At the RPBE on rescaled r2SCAN geometries level, Cl trapped at a vacancy in W in Im-3m (remark: not checked against measurements) shows a log10 of the vacancy concentration per host atom required to trap 50% of the Cl at 100 °C of -95.7, a log10 of the vacancy concentration per host atom required to trap 50% of the Cl at 400 °C of -53.5 and a log10 of the vacancy concentration per host atom required to trap 50% of the Cl at 800 °C of -33.9.

At the r2SCAN+rVV10 on rescaled r2SCAN geometries level, one Cl atom captured by the Al monovacancy in copper dialuminide (CuAl₂) in I4/mcm, #140 (remark: not checked against measurements) shows a log10 of the vacancy concentration per host atom required to trap 50% of the Cl at 100 °C of -22.5, a log10 of the vacancy concentration per host atom required to trap 50% of the Cl at 400 °C of -12.9 and a log10 of the vacancy concentration per host atom required to trap 50% of the Cl at 800 °C of -8.5.

At the r2SCAN+rVV10 on rescaled r2SCAN geometries level, one Cl atom captured by the N monovacancy in ditantalum nitride (Ta₂N) in P3̄1m, #162 (energetically most favorable N site) (remark: not checked against measurements; the lowest interstitial has a host atom off its site, which may take a high barrier to reach) shows a log10 of the vacancy concentration per host atom required to trap 50% of the Cl at 100 °C of -33.9, a log10 of the vacancy concentration per host atom required to trap 50% of the Cl at 400 °C of -18.9 and a log10 of the vacancy concentration per host atom required to trap 50% of the Cl at 800 °C of -11.9.

According to r2SCAN+rVV10 on rescaled r2SCAN geometries, one Cl atom captured by the Al monovacancy in AlIr in Pm3̄m, #221 (remark: not checked against measurements; the real crystal is probably full of vacancies, unlike this ideal one; the small cell strains the interstitial, raising its energy) has a log10 of the vacancy concentration per host atom required to trap 50% of the Cl at 100 °C of -56.3, a log10 of the vacancy concentration per host atom required to trap 50% of the Cl at 400 °C of -31.3 and a log10 of the vacancy concentration per host atom required to trap 50% of the Cl at 800 °C of -19.7.

At the r²SCAN level, one Cl atom captured by the Al monovacancy in AlMo₃ in Pm3̄n, #223 (remark: not checked against measurements) shows a log10 of the vacancy concentration per host atom required to trap 50% of the Cl at 100 °C of -78.4, a log10 of the vacancy concentration per host atom required to trap 50% of the Cl at 400 °C of -44.4 and a log10 of the vacancy concentration per host atom required to trap 50% of the Cl at 800 °C of -28.7.